Computed values

Q: What does r2SCAN meta-GGA give for La2NF in R-3m?
A: The principal component of the electric field gradient at the lanthanum site is 2.28 ×10²¹ V/m², the La quadrupolar asymmetry parameter ηQ is 0.00, the size of the La NMR quadrupolar coupling CQ is 11.4 MHz, the highest-frequency La NQR line is 2.43 MHz, the principal component of the electric field gradient at the nitrogen site is 0.37 ×10²¹ V/m² and the N quadrupolar asymmetry parameter ηQ is 0.00.

Task: estimate the r2SCAN+rVV10 result for GeClF in P1.
Answer: mean Bader basin volume V_Bader of Ge 19.3 Å^3, mean Bader basin volume V_Bader of Cl 30.6 Å^3 and mean Bader basin volume V_Bader of F 14.4 Å^3

Task: estimate the r2SCAN meta-GGA result for SrLaMg10 in Pmmm.
Answer: smallest magnesium–magnesium separation d_min 3.01 angstrom, minimum La–Mg interatomic distance 3.51 angstrom and minimum Sr–Mg interatomic distance 3.56 angstrom

Q: What does r2SCAN meta-GGA give for Ga2ZnNb in P4/mmm?
A: The formation energy is -0.24 eV atom⁻¹.

Q: What does r2SCAN meta-GGA give for Zr3Rh3Zn2 in P63/mcm?
A: The Zr 4d contribution to N(EF) in states per eV per Zr atom is 0.95, the Rh 4d contribution to N(EF) in states per eV per Rh atom is 0.36 and the Zn 3d contribution to N(EF) in states per eV per Zn atom is 0.015.

Task: estimate the HSE06 hybrid DFT result for USr2Rb2S6 in C2/m.
Answer: theoretical E_gap 2.44 eV

Task: estimate the r2SCAN meta-GGA result for SnPdBaGe2 in I4mm.
Answer: L* 77, CIELAB a* -1, b* value 0.00 and C* (CIELAB color) 1

Q: What does r2SCAN meta-GGA give for rock-salt ScS?
A: The elastic constant C11 is 255 GPa, the elastic constant C12 is 33.4 GPa and the elastic constant C44 is 37.5 GPa.

Q: What does r2SCAN meta-GGA give for Au4InGaSn2 in Imma?
A: The absorption cross section per unit volume of a small sphere in water from 400 to 700 nm is 6.6 μm²/μm³ and the absorption cross section per unit volume of a small sphere in water from 700 to 1350 nm is 1.8 μm²/μm³.

Task: estimate the r2SCAN meta-GGA result for Zn8RuY3 in R3m.
Answer: smallest zinc–zinc separation d_min 2.56 angstrom, minimum Y–Ru interatomic distance 2.83 angstrom and minimum Y–Zn interatomic distance 2.94 angstrom

Q: What does r2SCAN meta-GGA give for CuScGeSe3 in Cmcm?
A: The avg. Bader charge (Cu) is 0.26 e, the avg. Bader charge (Sc) is 1.76 e, the avg. Bader charge (Ge) is 0.71 e and the avg. Bader charge (Se) is -0.91 e.

Q: What does r2SCAN meta-GGA give for RuAg2O4 in Pnma?
A: The distance to the convex hull is 0.0 meV atom⁻¹, the E_coh per atom is 3.96 eV atom⁻¹ and the density is 6.97 g/cm³.

Q: What does r2SCAN meta-GGA give for NiLa3 in Pnma?
A: The La 5d contribution to N(EF) in states per eV per La atom is 1.04, the La 4f contribution to N(EF) in states per eV per La atom is 0.11 and the Ni 3d contribution to N(EF) in states per eV per Ni atom is 0.29.

Q: What does r2SCAN+rVV10 shifted to the HSE06 gap give for TmNaRb2Cl6 in Fm-3m (remark: 4f levels left out)?
A: The refractive index extrapolated to infinite wavelength is 1.65, the high-frequency dielectric constant is 2.73, the n at 589 nm is 1.67, the reciprocal dispersive power is 44, the E_onset (direct absorption, α = 1/μm) is 6.80 eV and the theoretical onset–gap separation (E_onset − E_gap) is 0.24 eV.

Q: What does r2SCAN+rVV10 give for Li3Tl2I5 in C2/m?
A: The m*_DOS (electrons) is 0.94 m0, the effective density of states for electrons at T = 300 K is 2.3e+19 per cm³, the ΔE to next CB is 0.51 eV, the effective hole mass is 0.73 m0, the m*_DOS,h is 0.69 m0 and the Nv at 300 K is 1.4e+19 per cm³.

Q: What does r2SCAN+rVV10 give for C14H32N6 in P-1?
A: The elastic constant C11 is 28.2 GPa, the elastic constant C12 is 10.4 GPa, the elastic constant C13 is 9.1 GPa, the elastic constant C22 is 23.2 GPa, the elastic constant C23 is 10.1 GPa and the elastic constant C33 is 27.6 GPa.